Crystal & System & Functional & Remark & ⁶⁷Zn quadrupole coupling constant (C_Q) [MHz] \\
\hline
InGaZnO4 in a low-density amorphous state at 5.24 g/cm³ & Zn atom (bonded to 4 O at 1.91 to 2.09 Å), quenched sample no. 8, free of defects & HSE06 on r²SCAN geometries & such values missed their lab check; a learned potential made the glass & 25.3 \\